Within r²SCAN+rVV10, RbTl2BSe3 (P21/m) is found to have an E_f of -0.6 eV/atom.
Within r²SCAN, orthorhombic Li2B2Se5 (Cmme) is found to have an E_f of -0.6 eV/atom.
Within r²SCAN, W(PO4)N (Cc) is found to have an E_f of -1.9 eV/atom.
Within r²SCAN, trigonal CaY2CBr4 (P-3m1) is found to have an E_f of -1.8 eV/atom.
Within r²SCAN, MgGa (Pmma) is found to have an E_f of -0.1 eV/atom. Experiment gives MgGa (I41/a) a formation enthalpy of -26 kJ/mol (referred to solid Mg and solid Ga).
Within r²SCAN, tetragonal SrPtGe3 (I4mm) is found to have an E_f of -0.7 eV/atom.
Within r²SCAN+rVV10, Y3Se4 (Pm-3m) is found to have an E_f of -2.1 eV/atom.
rhombohedral GaGeSe (R-3m) was studied in optB86b-vdW, where its E_f equals -0.4 eV/atom.
orthorhombic Ba3TiNb2O10 (Cmcm) was studied in r²SCAN, where its E_f equals -3.2 eV/atom.
Within r²SCAN+rVV10, trigonal CaCu2S2 (P-3m1) is found to have an E_f of -1.1 eV/atom.
Within r²SCAN, Sr2NH (R-3m) is found to have an E_f of -0.8 eV/atom.
Within r²SCAN, tetragonal Th2BiSb (P4/mmm) is found to have an E_f of -0.9 eV/atom.
Within r²SCAN, orthorhombic LaPt (Cmcm) is found to have an E_f of -1.3 eV/atom. Experimentally, it has a formation enthalpy of -199 kJ/mol (298 K, high temperature calorimetry).
orthorhombic SbOBr (antimonyl bromide) (Ama2) was studied in r²SCAN+D4, where its E_f equals -1.1 eV/atom.
Within r²SCAN+rVV10, monoclinic Li3NbOCl5 (P2/m) is found to have an E_f of -2.1 eV/atom.
Within r²SCAN, orthorhombic ScOCl (scandium oxide chloride) (Pmmn) is found to have an E_f of -3.3 eV/atom. Experiment gives ScOCl (Pmmn) a formation enthalpy of -3.307 eV/atom (298 K).
MgSc3Hf4N8 (R-3m) was studied in r²SCAN, where its E_f equals -2.0 eV/atom.
Sr2Mg2Hg (I4/mmm) was studied in r²SCAN, where its E_f equals -0.2 eV/atom.
rhombohedral Sc6Nb2C5 (R-3m) was studied in LDA, where its E_f equals -0.6 eV/atom.
Within r²SCAN, LaGaAlH (P3m1) is found to have an E_f of -0.7 eV/atom.
Within optB86b-vdW, trigonal HfNbCS2 (P3m1) is found to have an E_f of -1.1 eV/atom.
α2-trititanium aluminide was studied in r²SCAN, where its E_f equals -0.3 eV/atom. When it is measured, the formation enthalpy is -100.4 kJ/mol (300 K).
monoclinic MgSnF4 (C2/c) was studied in r²SCAN+rVV10, where its E_f equals -3.1 eV/atom.
Nb2GeB2 (P63/mmc) was studied in r²SCAN, where its E_f equals -0.7 eV/atom.